Computed values

Formula & Symmetry & Case & Theory & Remark & Equilibrium activation energy of diffusion by Si vacancies, from its most stable site (Ru-rich) [eV] & Equilibrium activation energy of diffusion by Si vacancies, from its most stable site (Si-rich) [eV] \\
\hline
RuSi (ruthenium monosilicide) & Pm-3m, No. 221 & Co impurity, chemical potentials bounded by the elemental phases or spontaneous vacancy formation, competing compounds not considered & PBEsol on r2SCAN geometries & the same calculation in r2SCAN missed its lab check; a structure wasn't relaxed in its final electronic state; may not be converged with the cell's size; this route is in doubt & 3.51 & 6.27 \\